DFT results

DFT-r2SCAN predicts that Cs4CdGa12Sb6P4 (I-43m) has a G of 41 GPa and a Young modulus of 98 GPa.

DFT-PBEsol gives Ca7Si16O39 (R3) a G of 31 GPa and a Young modulus of 80 GPa.

r²SCAN+rVV10 predicts that CdHf₂N₄Sr (R3̄m) has a G of 88 GPa and a Young modulus of 227 GPa.

r²SCAN+rVV10 gives Ba₂BiCu (Fm3̄m) a G of 16 GPa and a Young modulus of 40 GPa.